We ran r²SCAN on VBiO4 [C2/m, #12] (in the unit cell of InVO4) and found that its lowest zone-center optical phonon frequency (negative if imaginary) is -92.35 cm-1. We ran LDA on Al2SrS4 [I422, #97] and found that its lowest zone-center optical phonon frequency (negative if imaginary) is 65.00 cm-1. When NiCu2Ba [R3m, #160] is calculated with PET-OMat-S (machine-learned potential), the lowest zone-center optical phonon frequency (negative if imaginary) is 47.40 cm-1. When Co2TaTiSi2 [Amm2, #38] ((010)-plane biaxial strain: -3.6%) is calculated with HSE06, the lowest zone-center optical phonon frequency (negative if imaginary) is 104.6 cm-1. We ran r²SCAN on Au4Ta [I4/m, #87] and found that its lowest zone-center optical phonon frequency (negative if imaginary) is 75.62 cm-1. We ran PET-OMAD-S (machine-learned potential) on CdMgSe2 [Pmc21] and found that its lowest zone-center optical phonon frequency (negative if imaginary) is 28.77 cm-1. We ran PBEsol on MgZnSi2Sb3P [P1] and found that its lowest zone-center optical phonon frequency (negative if imaginary) is 51.71 cm-1. When In2Se [P-3m1, #164] ((11-20) in-plane biaxial strain of -1.5%, no out-of-plane cell relaxation) is calculated with MACE-MPA-0 (machine-learned potential), the lowest zone-center optical phonon frequency (negative if imaginary) is 66.79 cm-1.